Calculated properties

At the DFT-r2SCAN level, the (0001) face of Er (space group P6_3/mmc, no. 194) (8.6 Å thick film) (remark: doubtful) shows a magnetic moment per atom of 3.37 μB per atom.
According to optPBE-vdW, Sb4Te3 (space group R-3m, no. 166) has a theoretical energy gap between occupied and unoccupied states of 0.000 eV.
According to r2SCAN+D3(BJ), the (101) face of Ti5Rh4Pt (space group P4/mmm, no. 123) (11.4 Å thick film) has a theoretical band gap of 0.00 eV.
At the N12 level, the point defect Ge_{C} (next to 2 Ta and 4 Ti) in TaTi3C4 (space group Pm-3m, no. 221) (sublattice concentration 1/16) shows a near-Fermi-level density of states (DOS, window half-width ≈ 0.4 eV) of 0.286 states/eV per atom.
At the DFT-PBEsol level, the (001) face of MnSb2 (space group Pa-3, no. 205) (9.7 Å thick film) shows a specific surface energy of 0.31 J m-2.
At the SevenNet-0 (machine-learned potential) level, Rh4Co (space group I4/m, no. 87) (remark: without LO-TO splitting) shows a top zone-centre optical mode of 211 cm^-1.
According to DFT-PBEsol, Nb5VCoRh (space group Pmm2, no. 25) has a bulk modulus of 214 GPa.
According to DFT-HSE06, AgSbF4 (space group P4/mmm, no. 123) has a V/N of 14.8 Å³/atom.
At the vdW-DF3-opt2 level, the point defect Pb_{Sb} (site 1 of 3) in Au5Sb3 (space group Pmm2, no. 25) (sublattice concentration 1/12) (remark: doubtful) shows a near-Fermi-level density of states (DOS, window half-width ≈ 0.4 eV) of 0.370 states/eV per atom.
According to r2SCAN+SOC, the point defect V_{Y}[0] in LaYAgZn (space group P4mm, no. 99) (32 atoms per supercell, pure elements as reference) (remark: doubtful: it includes the strain energy of another functional's geometry) has a formation energy of 2.16 eV.
According to rev-vdW-DF2, a sheet of GaTeSiAs (space group P3m1) (1 layer) (remark: doubtful) has an ionization potential (IP) of 5.57 eV.
At the HISS level, the (11-20) face of Sc2Au4ZnGa (space group R-3m, no. 166) (6.9 Å thick film) shows a theoretical band gap of 0.00 eV.
At the r2SCAN+rVV10 level, a neutral As interstitial in GaAlAs2 (space group Pm) (48-atom cell) shows a total spin magnetic moment of the cell of 1 Bohr magnetons and a largest local magnetic moment (spin contribution) of 0.180 Bohr magnetons.
At the OFR2 level, Cr4Fe5 (space group I4/mmm, no. 139) shows a magnetic moment per atom of 1.15 μB per atom.
According to DFT-PBEsol, the (0001) surface of Ca2Mg4Zn (space group R-3m) (7.4 Å film) (remark: doubtful) has a near-Fermi-level density of states (DOS, window half-width ≈ 0.2 eV) of 0.545 states/eV per atom.
At the LDA (VWN) level, a two-dimensional structure of ScGeSe3 (space group Cmc2_1, no. 36) (2-layer slab) shows a near-Fermi-level density of states (DOS, window half-width ≈ 0.2 eV) of 0.276 states/eV per atom.
According to r2SCAN+D3(BJ)-ATM, the (11-20) surface of Y2CuAl3 (space group P3m1) (8.9 Å film) has a specific surface energy of 1.60 J m-2.
At the DFT-PBEsol level, PtAg5 (space group P-62m, no. 189) shows a V/N of 16.3 Å³/atom.
At the r2SCAN+D4 level, the (010) surface of Ag2SiSeTe2 (space group Cmc21) (11.1 Å film) shows an electron affinity (EA) of 4.13 eV.
At the DFT-HSE06 level, the (100) face of Ru3RhAl4 (space group I4/mmm, no. 139) (6.3 Å thick film) shows a vacuum work function of 4.80 eV.
According to DFT-HSE06, ordered Cd0.2Zn0.8O (space group I-4, no. 82) has a theoretical largest gap near EF of 1.975 eV and a theoretical energy gap between occupied and unoccupied states of 1.975 eV.
According to HISS, the point defect O_{i}[0] in BaEuFe2O5 (space group P4/mmm, no. 123) (simulation box of 36 atoms) (remark: not the ground state) has a total spin magnetic moment of the cell of 60 Bohr magnetons and a largest local magnetic moment (spin contribution) of 5.977 Bohr magnetons.
According to rMS-RPBEl, the (100) face of Hf2TaSi2 (space group P4/mbm, no. 127) (16.9 Å thick film) (remark: doubtful: it includes the strain energy of another functional's geometry) has a specific surface energy of 2.68 J m-2.
According to HISS, the point defect Sb_{Se} in a sheet of ordered SnS1.5Se0.5 (sublattice concentration 1/6) (remark: doubtful) has an ionization potential (IP) of 6.82 eV.
According to DFT-r2SCAN, KFe2Se3 (space group Cmcm, no. 63) (remark: doubtful: it includes the strain energy of another functional's geometry) has an E_form of -0.50 eV/atom.
At the DFT-PBEsol level, the (110) face of HfZr3CN3 (space group P4mm, no. 99) (9.1 Å thick film) shows a vacuum work function of 2.49 eV.
At the DFT (LDA) level, the (100) surface of CaLa2Ni2 (space group Cmmm) (6.2 Å film) shows a vacuum work function of 3.04 eV.
According to DFT-r2SCAN, the (110) face of Mg2TiAu3 (space group P4/mmm, no. 123) (6.7 Å thick film) has a vacuum work function of 4.09 eV.
According to DFT-HSE06, the (10-10) face of AgCrTe2 (space group R-3m, no. 166) (3.4 Å thick film) has a near-Fermi-level density of states (DOS, window half-width ≈ 0.2 eV) of 0.269 states/eV per atom, a spin polarisation near the Fermi level of 74.85 % and a largest local magnetic moment (spin contribution) of 3.739 Bohr magnetons.
At the MACE-MPA-0 (machine-learned potential) level, a neutral Ca-on-Pu antisite in CaPuO4 (space group R-3m) (24-atom cell, from the pure elements) shows a formation energy of 5.27 eV.
According to rVV10, Er substituting for W in 2H-WS2 (space group P63/mmc) (1 in 8) has a cell length a of 3.287 Å, a c of 12.36 Å, an average bond length at the dopant site (6 nearest neighbors) of 2.593 Å and a volumetric strain based on volume per atom of 3.658 %.
At the MS0 level, the (100) face of Y3Cu2 (space group Cmmm, no. 65) (8.9 Å thick film) shows a near-Fermi-level density of states (DOS, window half-width ≈ 0.2 eV) of 1.131 states/eV per atom.